Calculated properties

| Crystal | Space group | Functional | Volume per atom [A^3/atom] |
|---|---|---|---|
| InGaNAs | P3m1 | PBE | 19.7 |